r2SCAN gives tetragonal Ni3Pd [No. 139] a misfit strain for the best simple symmetry-preserving match to MgAl2O4(001) of 12 %.